Computed values

* hydroxylated m-HfO2(-111) (2.3 terminal OH/nm², 2.3 bridging OH/nm²), bis(ethylcyclopentadienyl)ruthenium adsorbed, 1.31 nm² cell: transition-state theory on optB88-vdW//r²SCAN+rVV10 (remark: not checked against measurements) Arrhenius activation energy of molecular desorption (250 °C) 1.06 eV, log10 of the rate constant of molecular desorption in s⁻¹ (150 °C) 5.2, log10 of the rate constant of molecular desorption in s⁻¹ (250 °C) 7.6, log10 of the rate constant of molecular desorption in s⁻¹ (350 °C) 9.2, log10 of the rate constant of molecular desorption in s⁻¹ (450 °C) 10.4